- Co segregated at the Σ7 (321)[-111] symmetric tilt grain boundary in fcc Ir, substituting on the most open Ir site, one solute atom per 0.83 nm²: r²SCAN (remark: this method missed its lab check) energy of the segregated solute minus that of the solute on a substitutional site in bulk Ir 0.02 eV
- silicon at the coincidence-lattice interface of iridium (111) with the nitrogen-terminated (0001) face of WC-type TaN, one solute atom per 1.02 nm², matched at 16:13 surface cells, rotated by 13.9°, TaN strained by 2.7% and 2.7%: GGA-PBEsol (remark: not checked against measurements; an idealized interface, with no sites tried inside the TaN) segregation energy at the most stable site, relative to a substitutional site in bulk Ir (negative = favorable segregation) -1.41 eV
- Cu at the coincidence interface of Ir(111) with bcc Ta(110), substituting on the most open Ir site, one solute atom per 0.77 nm², matched at 6:5 surface cells, rotated by 19.5°, Ta strained by 0.8% and -1.3%: r²SCAN (remark: not checked against measurements; an idealized interface, with no sites tried inside the Ta) energy of the segregated solute minus that of the solute on a substitutional site in bulk Ir 0.13 eV